formula, space group, method, result
Sc4Rh7Sn6, Im-3m, DFT-r2SCAN, principal component of the electric field gradient at the scandium site 5.69 ×10²¹ V/m²; Sc quadrupolar asymmetry parameter ηQ 0.00; magnitude of CQ(Sc) 30.3 MHz; highest nuclear quadrupole resonance frequency of scandium 6.49 MHz; principal component of the electric field gradient at the tin site 0.48 ×10²¹ V/m²; Sn quadrupolar asymmetry parameter ηQ 0.00
PdSrBa, P3m1, r2SCAN+rVV10, real part of the dielectric constant at a wavelength of 633 nm -1.8; Im(ε) at 633 nm 8.7
Ru2Rh, Cmcm, DFT-r2SCAN, volume per atom 13.6 Å3/atom
Ba5Ga2Bi, I4/mcm, DFT-r2SCAN, principal component of the electric field gradient at the gallium site -3.28 ×10²¹ V/m²; Ga quadrupolar asymmetry parameter ηQ 0.89; magnitude of CQ(Ga) 13.6 MHz; highest nuclear quadrupole resonance frequency of gallium 7.62 MHz; principal component of the electric field gradient at the bismuth site 13.1 ×10²¹ V/m²; Bi quadrupolar asymmetry parameter ηQ 0.00
Ti4Sn2CN, P-3m1, DFT-r2SCAN, imaginary part of the interband dielectric function at 3 eV 13; imaginary part of the interband dielectric function at 5 eV 10
BaCoIn6, P4/mmm, DFT-r2SCAN, ωp 3.76 eV; square root of the mean-square Fermi velocity 7.49 ×10⁵ m/s; ρ0λ product 27.7 ×10⁻¹⁶ Ω m²; lowest free-carrier plasma energy 3.44 eV; max. plasma freq. 3.91 eV; ρλ along the most favorable axis 26.2 ×10⁻¹⁶ Ω m²
potassium hydrogen oxalate, P2_1/c, r2SCAN+rVV10, ΔEf -1.43 eV/atom
Sc4As3S, Cmmm, DFT-r2SCAN, DOS(EF) 0.23 per eV per atom
BaCu3V2O8(OH)2, P-1, r2SCAN+U, mean net atomic charge of Ba from Bader analysis 1.69 e; mean net atomic charge of Cu from Bader analysis 1.29 e; mean net atomic charge of V from Bader analysis 2.27 e; mean net atomic charge of O from Bader analysis -1.14 e; mean net atomic charge of H from Bader analysis 0.66 e
PdCaTeO6, P-31c, DFT-r2SCAN, average QTAIM atomic volume of Ca 12.3 Å3; average QTAIM atomic volume of Pd 10.9 Å3; average QTAIM atomic volume of Te 8.6 Å3; average QTAIM atomic volume of O 14.1 Å3
AlMnV2, Immm, DFT-r2SCAN, average spin moment per V atom including induced moments 1.67 μB; average spin moment per Mn atom including induced moments 2.63 μB
BaZn3C4O12, R32, DFT-r2SCAN, mean net atomic charge of Ba from Bader analysis 1.66 e; mean net atomic charge of Zn from Bader analysis 1.48 e; mean net atomic charge of C from Bader analysis 2.36 e; mean net atomic charge of O from Bader analysis -1.29 e
SnCrPdO6, P4_2nm, DFT-r2SCAN, largest local spin moment inside an integration sphere 1.70 μB; energy of the lowest competing magnetic order relative to the lowest altermagnetic order -12 meV per magnetic atom
AuPdHf4, P4/mmm, DFT-r2SCAN, number of electrons in occupied 5d states per Hf atom 3.0; occupied Hf 5d band centre relative to EF -1.90 eV; number of electrons in occupied 4d states per Pd atom 9.2; occupied Pd 4d band centre relative to EF -3.96 eV; number of electrons in occupied 5d states per Au atom 9.5; occupied Au 5d band centre relative to EF -5.40 eV
Zn2Au4Y, I4/mmm, DFT-r2SCAN, mean net atomic charge of Y from Bader analysis 1.86 e; mean net atomic charge of Au from Bader analysis -0.73 e; mean net atomic charge of Zn from Bader analysis 0.52 e
BiAu4Mg5, P4/mmm, DFT-r2SCAN, real part of the dielectric constant at a wavelength of 633 nm -26; Im(ε) at 633 nm 14